Calculated properties

Crystal  Space group  System  Method  Result
BaNi2As2  C2/m  -1.6% biaxial strain in the (001) plane  PBEsol  electronic DOS in a window of about ±0.2 eV centered on the Fermi energy 0.691 states/eV per atom; E(ε) − E(0) 4.499 meV atom⁻¹; mean in-plane normal stress in the tension-positive convention -2.312 GPa
As3CsCu4  P4/mmm  -  PBE  enthalpy of formation -0.10 eV per atom